crystal	symmetry	theory	remark	net spin moment [Bohr magnetons per atom]
Mg2BaSi2O7	C2/c	r2SCAN meta-GGA	-	0.00
zirconium nickel silicide Zr2NiSi	P21/m	r2SCAN meta-GGA	-	0.00
aluminum titanium oxide AlTi2O5	Cmcm	r2SCAN+U	the magnetic order is undecided	0.12
scandium indium oxide Sc2InO	Cmcm	r2SCAN meta-GGA	-	0.00
intermetallic GdPt2Ga2	P4/nmm	r2SCAN meta-GGA	-	0.00
intermetallic Ca2Cu17	R-3m	r2SCAN meta-GGA	-	0.00
Th2GeBr2	R-3m	rev-vdW-DF2	-	0.00
RuSi4P4	P1	r2SCAN meta-GGA	-	0.00
La5AsS4	I4/mmm	r2SCAN meta-GGA	-	0.00
copper indium telluride Cu3InTe4	P-4m2	r2SCAN meta-GGA	-	0.00
Sc2ZrC2	R-3m	r2SCAN meta-GGA	-	0.00
sodium lithium zinc oxide NaLiZn3O4	Cm	r2SCAN meta-GGA	-	0.00
Cd5TeS4	I-4m2	HSE06+D3	-	0.00
iron cobalt silicide Fe5Co6Si	Immm	r2SCAN meta-GGA	-	2.11
Cs2Rb2O	Pbam	rev-vdW-DF2	-	0.00
ruthenium germanide Ru3Ge7	Im-3m	DFT (PBEsol)	-	0.00
Cu6GeO8	R-3m	r2SCAN+U	-	0.00
CuSi2P3	Cc	r2SCAN meta-GGA	-	0.00
potassium silver rhodium chloride K2AgRhCl6	P-3m1	r2SCAN+rVV10	-	0.00
trigonal K2GeF6	-	r2SCAN meta-GGA	-	0.00
cobalt niobium oxide CoNb2O6	P42/mnm	r2SCAN meta-GGA	-	0.00
scandium sulfide Sc2S3	Immm	r2SCAN meta-GGA	-	0.00
intermetallic Sc12MgNi6	Im-3	r2SCAN meta-GGA	the magnetic order is undecided	0.13
calcium ruthenium oxide Ca3RuO6	R-3	r2SCAN meta-GGA	-	0.20
CaBi2Ta2O9	Cmc21	r2SCAN meta-GGA	-	0.00
TaCu3Se3S	R3m	r2SCAN+D4	-	0.00
K2CN2	C2/m	r2SCAN+rVV10	-	0.00
intermetallic Ag2ZnGa	Imm2	r2SCAN meta-GGA	-	0.00
Cr7(PO4)6	P-1	r2SCAN+U	-	0.00
titanium niobium carbide Ti2NbC3	Immm	r2SCAN meta-GGA	-	0.00
scandium tin carbide Sc4Sn2C	I4/mmm	r2SCAN meta-GGA	-	0.00
intermetallic Zr2Ga	I4/mcm	r2SCAN meta-GGA	-	0.00